tetragonal ordered K$_{0.4}$Na$_{0.6}$Cl (No. 139) by DFT-PBE => calculated minimum vertical band gap 4.974 eV